Calculated properties

compound, space group, case, theory, remark, result
Mg₄CdS₃Se₂, "R3m, no. 160", -, PET-MAD-S 1.6 (machine-learned potential), -, single-crystal elastic constant C44 43.92 GPa; Poisson's ratio νH in the Hill approximation 0.241; aggregate compressional wave velocity VP 5.810 km s⁻¹; polycrystalline shear wave velocity 3.392 km s⁻¹; elastic Debye temperature θD 417.6 K
CrFe4Rh, F-43m, -, LDA, doubtful, "single-crystal elastic constant C44 154.8 GPa; maximum local spin moment 1.546 μB; MCA energy (positive for easy-axis anisotropy) 0.000 meV per atom; volumetric magnetocrystalline anisotropy Kmc (positive for easy axis, negative for easy plane) 0.000 MJ/m³; orbital magnetic moment of the most magnetic element 0.012 μB; Poisson's ratio νH in the Hill approximation 0.261"
BeCdSiO₄, "I4̄, no. 82", lattice parameters set to BeCdGeO₄ values, SevenNet-0+D3(BJ) (machine-learned potential), -, single-crystal elastic constant C44 59.98 GPa; Poisson's ratio νH in the Hill approximation 0.243; aggregate compressional wave velocity VP 6.016 km s⁻¹; polycrystalline shear wave velocity 3.506 km s⁻¹; elastic Debye temperature θD 503.3 K
W-Zn-Ga compound WZnGa₂, "I4̄m2, no. 119", -, r2SCAN, "doubtful: differences from other cells or methods may come from unequal k-meshes, smearings or other settings", single-crystal elastic constant C44 98.89 GPa
Cu₄Co₃IrTe₈ (copper cobalt iridium telluride), "R3̄m, no. 166", -, SevenNet-l3i5 (machine-learned potential), -, single-crystal elastic constant C44 12.74 GPa; Poisson's ratio νH in the Hill approximation 0.374
Ta3Mo2Rh, P4/mmm, -, SevenNet-l3i5 (machine-learned potential), -, single-crystal elastic constant C44 55.83 GPa; Poisson's ratio νH in the Hill approximation 0.413; aggregate compressional wave velocity VP 4.591 km s⁻¹; polycrystalline shear wave velocity 1.766 km s⁻¹; elastic Debye temperature θD 233.3 K
Au-Cu-In compound Au₄CuIn₅, "P3m1, no. 156", -, PET-OMat-S (machine-learned potential), -, single-crystal elastic constant C44 8.81 GPa; Poisson's ratio νH in the Hill approximation 0.433
Cd₃Zn₂STe₄, "R3m, no. 160", -, Stillinger-Weber (force field), -, single-crystal elastic constant C44 20.16 GPa; Poisson's ratio νH in the Hill approximation 0.312; aggregate compressional wave velocity VP 3.700 km s⁻¹; polycrystalline shear wave velocity 1.933 km s⁻¹; elastic Debye temperature θD 208.3 K
Sc-Zn-Au-Ag compound Sc₄ZnAuAg₆, "I4mm, no. 107", -, PET-OMat-S (machine-learned potential), -, single-crystal elastic constant C44 46.19 GPa; Poisson's ratio νH in the Hill approximation 0.323; aggregate compressional wave velocity VP 4.114 km s⁻¹; polycrystalline shear wave velocity 2.104 km s⁻¹; elastic Debye temperature θD 264.1 K
Ta-Mo-Co-Ni compound Ta₂MoCo₈Ni, "P3m1, no. 156", -, EAM (force field), -, single-crystal elastic constant C44 38.97 GPa; Poisson's ratio νH in the Hill approximation 0.359; aggregate compressional wave velocity VP 4.838 km s⁻¹; polycrystalline shear wave velocity 2.266 km s⁻¹; elastic Debye temperature θD 326.0 K
OsBi6O12, R-3, -, CHGNet 0.3.0 (machine-learned potential), -, single-crystal elastic constant C44 26.46 GPa; Poisson's ratio νH in the Hill approximation 0.339; aggregate compressional wave velocity VP 3.520 km s⁻¹; polycrystalline shear wave velocity 1.738 km s⁻¹; elastic Debye temperature θD 230.9 K
ZnGeF6, P-31c, -, SevenNet-0 (machine-learned potential), -, single-crystal elastic constant C44 33.07 GPa; Poisson's ratio νH in the Hill approximation 0.197; aggregate compressional wave velocity VP 4.275 km s⁻¹; polycrystalline shear wave velocity 2.627 km s⁻¹; elastic Debye temperature θD 372.1 K